Calculated properties

1. indium zinc oxide (amorphous, 5 In per 1 Zn), O atom (neighbours In at 2.07 Å (which has 5 O), In at 2.09 Å (5 O), In at 2.12 Å (5 O)), pristine structure from quench run 7, 1 eV line broadening, absolute energy scale set by the measured peak of ZnO: LAK with a full core hole on r²SCAN geometries (remark: such values missed their lab check; a learned potential made the glass) photon energy at which the O K-edge absorption cross section first reaches 0.25 Mb 531.27 eV, centre of gravity of the oxygen K-edge X-ray absorption spectrum over 528–548 eV 537.95 eV, 1st peak energy in O K-XANES (of 3 peaks) 532.8 eV, O K-edge absorption peak energy (2nd of 3 peaks) 535.0 eV, hν at O K-edge XAS peak 3 of 3 537.3 eV
2. W at the Σ9 (221)[1-10] symmetric tilt boundary in face-centred cubic Rh, taking the place of rhodium atoms, 2.31 solute atoms per square nanometre: LAK + Landauer transport (remark: the same calculation in r2SCAN missed its lab check on pure metals' clean boundaries; may not be converged) excess specific resistance relative to the clean boundary 0.109 fΩ m², area-normalized resistance 0.505 fΩ m², mean electron reflection probability 53.5 %, area-normalized Landauer conductance 1.058 ×10¹⁵ S/m²
3. gallium zinc oxide (amorphous, 2 Ga per 1 Zn), O atom (neighbours Ga at 1.84 Å (which has 3 O), Zn at 1.88 Å (3 O), Zn at 1.97 Å (4 O); 2.92 Å from the defect) at an O vacancy holding one H (charge 0; as H on metal; the missing O was bonded to 3 Ga; nearest metals Ga at 2.2 Å, Ga at 2.3 Å, Ga at 2.4 Å, Ga at 2.7 Å and Zn at 3.0 Å): HSE06 on r²SCAN geometries (remark: not checked against measurements; a learned potential made the glass; this form is never the stable one in HSE06) ¹⁷O a_iso -60.4 MHz, smallest-magnitude principal value of the ¹⁷O hyperfine tensor -44.2 MHz, intermediate-magnitude principal value of the ¹⁷O hyperfine tensor -45.0 MHz, ¹⁷O HFC tensor principal value of greatest magnitude -92.1 MHz
4. gaseous ReOF3, name: trifluorooxorhenium: binary-encounter-Bethe (BEB) theory on G0W0 levels//ωB97X-D3(BJ) (remark: not checked against measurements) σ_max (total electron-impact ionization) 9.43 Å², energy of the electron-impact ionisation cross-section maximum 107 eV
5. polar o-ZrO2 co-doped on the cation sublattice with Mg (6.25%) and Ta (12.5%), cell and ions relaxed to zero stress, single Zr26Ta4Mg2O64 SQS cell: r²SCAN+rVV10 density (ρ) 6.477 g/cm^3, effective polar phonon frequency 301 1/cm
6. parallel bilayer of GaSe-type InS on SnSe2 midway between AbC AbbA and AbC BccB stacking, atomic planes listed from the bottom, A/B/C for anions, layers strained to share one in-plane unit cell: optB86b-vdW (remark: not checked against measurements) electrostatic potential jump from the vacuum below to the vacuum above 10.3 mV
7. 2×1-reconstructed Si(100) surface with each dimer atom capped by a single hydrogen atom, reaction Si-H* + Al(OMe)3 → Si-Al(OMe)2* + MeOH (ligand exchange on a hydrogen-ended surface), simulation box cross-sectional area: 1.18 nm2: transition-state theory on r²SCAN+rVV10 (remark: not checked against measurements; the products lie above the transition state) log10(kf/s⁻¹) at 100 °C starting from the adsorbed pre-reaction complex 1.6, log10(kf/s⁻¹) at 200 °C starting from the adsorbed pre-reaction complex 4.0, log10(kf/s⁻¹) at 300 °C starting from the adsorbed pre-reaction complex 5.6, log10(kf/s⁻¹) at 400 °C starting from the adsorbed pre-reaction complex 6.7
8. hexagonal La2O3, defect pair of H in an interstitial position and Si replacing La, charge -2, C1 symmetry, local vibrational mode: the 3rd highest of 5: PBEsol at r²SCAN's lattice (remark: the structure may be metastable in r2SCAN) harmonic wavenumber ν̃ 758 1/cm
9. a shorted capacitor of wurtzite Al0.86Sc0.14N (0001) between MoSi2(110) electrodes, 8 cation planes thick, ordered alloy with zigzag chains of the rarer cation, tetragonal MoSi2 strained to fit the film, abrupt single-domain model: RPBE on r²SCAN+rVV10 geometries (remark: not checked against measurements; the electrode is strained by up to 7.5%; an electrode reconstructed) internal electric field along the film normal (positive along the polarization) 1.4 MV/cm
10. alpha-Al2O3, defect pair of H in an interstitial position and Si replacing Al, spin magnetic moments of 0 and 1 μB in charge states +2 and +1, respectively: HISS (remark: it has rearranged away from the named sites; one charge is never the lowest (negative U); the pair isn't bound at some charges; from an extrapolated curve; such values missed their lab check) energy released on relaxing charge state +1 from the equilibrium geometry of charge state +2 to its own 4.60 eV
11. single carbon atom on the (100) face of gold: PBEsol (remark: not checked against measurements) adatom adsorption energy, E_ads = E(slab+atom) − E(slab) − E(atom) -5.427 eV
12. gaseous PCl2(OSiMe3), name: dichloro(trimethylsiloxy)phosphine: G0W0@ωB97X-D3(BJ)//ωB97X-D3(BJ) ionization energy of occupied level 13, counted from the highest, degenerate levels grouped 17.0 eV